According to PBE0, RbSiF5 [Ima2] has a calculated least direct gap of 10.20 eV and a density of 3.30 g/cm³.
At the HSE06 hybrid DFT level, molybdenum trifluoride [Pm$\bar{3}$m, cubic] shows a calculated least direct gap of 4.14 eV and a density of 3.74 g/cm³. Measurements on MoF3 (R-3c) find a density of 4.64 g/cm³.
According to HSE06 hybrid DFT, Ga2TiO5 [Cmcm] has a calculated least direct gap of 4.72 eV.
According to HSE06 hybrid DFT, gadolinium aluminum tungsten oxide (GdAlWO$_{6}$) [Pna2$_{1}$, orthorhombic] has a calculated least direct gap of 5.01 eV and a density of 7.65 g/cm³.